First-principles data

the reaction H2* → 2 H* on Al-terminated RuAl(100) precovered with 7.4 CH3 per nm², 1.07 nm² cell
functional: harmonic transition-state theory on r²SCAN+rVV10//rev-vdW-DF2
remark: the same calculation in rev-vdW-DF2 missed its lab check on clean surfaces' barriers
log10 of the backward rate constant in s⁻¹ (300 °C, per site at unit coverages): -3.8
log10 of the reaction probability per collision from the gas (300 °C, if the layer doesn't block it): -9.9

gas-phase dissociative electron attachment e⁻ + TeH(NHtBu) → Te(NHtBu) + H⁻
functional: B2GP-PLYP-D3(BJ)//ωB97X-D3(BJ)
remark: not checked against measurements
thermochemical threshold energy at 0 K: 1.92 eV